With HISS+SOC, we obtain for Hf$_{2}$CN$_{4}$ (10$\bar{1}$1) (P$\bar{3}$m1) (film thickness 14.2 Å) a calculated energy gap of 4.26 eV. Calculations on Fe at the Ni position (12-fold site) in Ni$_{4}$GeSi (P4mm) (1/16 substitution) with r²SCAN yield a substitutional energy of 1.36 eV. Calculations on As at the Te position (next to 3 Hf) in a sheet of TiHf$_{2}$Se$_{2}$Te$_{4}$ (1/12 substitution) with HSE (remark: doubtful: it includes the strain energy of another functional's geometry) yield a substitutional energy of 1.05 eV. Calculations on Al$_{2}$In$_{4}$P$_{2}$SbAs$_{3}$ (Pm) with r²SCAN yield a ΔE$_{f}$ of -0.39 eV per atom. With r2SCAN+rVV10, we obtain for FePtO$_{2}$ (11$\bar{2}$0) (R$\bar{3}$m) (film thickness 8.3 Å) (remark: doubtful: it includes the strain energy of another functional's geometry) a γ$_{surf}$ of 1.52 J m⁻². Calculations on Y$_{2}$BaO$_{2}$ (I4/mmm) with LDA (remark: without LO-TO splitting) yield a highest phonon wavenumber at q = 0 (without LO–TO splitting) of 516 cm⁻¹. Calculations on SnGeS$_{2}$Se$_{2}$ (P1) with HSE06+D3 yield a lattice constant a of 3.611 Å, a b of 6.268 Å, a unit-cell parameter c of 7.144 Å, a theoretical density of 4.907 g/cm^3, a mean nearest-neighbour distance of 2.493 Å and an average nearest-neighbor distance around Ge (CN = 6) of 2.497 Å. With r2SCAN+rVV10, we obtain for In5Ga2P6As (P1) a calculated largest energy gap near the Fermi level of 1.146 eV and a calculated HOMO-LUMO gap of 1.146 eV. Calculations on the (100) surface of MgCd2O3 (Cmc21) (5.3 Å film) with r²SCAN yield a γ$_{surf}$ of 1.05 J m⁻². With GGA-PBEsol, we obtain for ZnCo$_{3}$ (11$\bar{2}$0) (R$\bar{3}$m) (film thickness 6.3 Å) a calculated energy gap of 0.00 eV. With HSE, we obtain for a neutral Zr-site vacancy (site 2 of 2) in WTa$_{2}$Zr$_{2}$C$_{5}$ (Cm) (30-atom supercell, elemental reference states) (remark: doubtful: it includes the strain energy of another functional's geometry) an E$_{form}$ of 6.48 eV. Calculations on a neutral Y-on-Al antisite in Y2ZnAl (P4/mmm) (32-atom cell) with GGA-PBEsol yield a density of states within about 0.4 eV of the Fermi energy of 0.867 states/eV per atom. With HSE, we obtain for BiLuO$_{4}$ (010) (P2/c) (film thickness 10.8 Å) (remark: doubtful: the cells may differ in a second way, such as a distortion that only some of them made, so their differences needn't come from the stated change) an ionization energy of 8.30 eV. Calculations on N at the C position (next to 4 Si) in SnSi$_{5}$C$_{6}$ (C222) (1/12 substitution) with HSE (remark: doubtful: it includes the strain energy of another functional's geometry) yield a substitutional energy of -0.01 eV. With GGA-PBEsol, we obtain for a film with its surfaces parallel to the (110) planes of SnPd$_{2}$Y (roughly 7 Å in thickness, outermost Pd sites occupied by Rh) a vacuum work function of 3.81 eV. Calculations on a neutral C-site vacancy (next to 3 Ta and 3 Ti) in TaTiVC$_{3}$ (P3m1) (24-atom host supercell) with GGA-PBEsol yield a density of states within about 0.4 eV of the Fermi energy of 0.399 states/eV per atom. Calculations on the (11-20) surface of KTbS2 (R-3m) (8.0 Å film) with GGA-PBEsol yield a magnetization M of 1.50 μB/atom. Calculations on ZrInSb2 (Amm2) with MS-PBEl yield a density of states within about 0.4 eV of the Fermi energy of 0.352 states/eV per atom. Calculations on YAP (yttrium orthoaluminate) with r²SCAN yield a ΔE$_{f}$ of -3.70 eV per atom. In experiments on YAlO3 (Pnma), the formation enthalpy is -1813.4 kJ/mol, or -3.7589 eV/atom (perovskite, 298 K). Calculations on a film with its surfaces parallel to the (110) planes of GaRuMg (ca. 14 Å thick) with optB88-vdW yield a density of states within about 0.2 eV of the Fermi energy of 0.576 states/eV per atom. With HSE, we obtain for neutral interstitial C in FeK$_{2}$C$_{4}$O$_{4}$ (Fddd) (44-atom supercell, elemental reference states) (remark: doubtful: it includes the strain energy of another functional's geometry) an E$_{form}$ of 2.62 eV. With PBEsol+DMFT, we obtain for neutral Nb on the Ti site (site 1 of 2) in NbTi$_{4}$ZrN$_{6}$ (P2/m) (24-atom host supercell) a highest long-lived on-site d-electron moment in the paramagnetic (PM) phase of 0.097 μB and a max. instantaneous d moment of 1.602 μB. Calculations on neutral Ag on the Cu site in CuAgPt$_{2}$Sc$_{4}$ (R$\bar{3}$m) (32-atom host supercell) with HSE yield a density of states within about 0.4 eV of the Fermi energy of 0.502 states/eV per atom. Calculations on In$_{2}$Pd (100) (I4/mcm) (film thickness 9.8 Å) with r2SCAN+D3(BJ) yield a vacuum work function of 4.01 eV. With SevenNet-l3i5 (machine-learned potential), we obtain for In$_{2}$Pd$_{3}$As (100) (Cmc2$_{1}$) (film thickness 11.6 Å) a γ$_{surf}$ of 0.68 J m⁻². Calculations on a free-standing 2D crystal of Pt$_{4}$S$_{3}$Se$_{3}$Te$_{2}$ (Cm) (number of layers: 1) with HISS+SOC (remark: doubtful: this k-mesh is coarse for a metal) yield an electron affinity (EA) of 4.99 eV. With PET-OMat-S (machine-learned potential), we obtain for Ga$_{4}$InP$_{3}$NSb (Cm) a B$_{0}$ of 70 GPa. Calculations on Cu$_{6}$Pt$_{7}$NiCo$_{2}$ (P1) with GGA-PBEsol yield a density of states within about 0.4 eV of the Fermi energy of 0.960 states/eV per atom, a DOS spin polarization near E$_{F}$ of -31.91 %, a maximum spin magnetic moment on a single atom of 1.777 μB and a CoNi$_{4}$Cu$_{3}$–CoPt$_{4}$Cu$_{3}$ mixing energy (Cm endmembers as reference) of -7.244 meV per atom. Calculations on a neutral Hf-site vacancy (8-fold site) in InRh$_{4}$Hf$_{3}$ (R$\bar{3}$m) (32-atom host supercell) with PBEsol+DMFT yield a highest long-lived on-site d-electron moment in the paramagnetic (PM) phase of 0.113 μB and a max. instantaneous d moment of 1.233 μB. Calculations on a neutral Co-site vacancy (13-fold site) in CuCo$_{6}$Ti$_{5}$ (C2/m) (24-atom host supercell) with LDA yield a density of states within about 0.4 eV of the Fermi energy of 0.875 states/eV per atom. Calculations on Bi at the Sn position in Sn$_{2}$Pd$_{9}$Pt (P4/mmm) (1/4 substitution) with HSE yield a density of states within about 0.4 eV of the Fermi energy of 0.524 states/eV per atom. Calculations on Sc$_{2}$YN$_{3}$ (P2$_{1}$/m) with r²SCAN yield an average volume per atom of 12.5 Å³ per atom.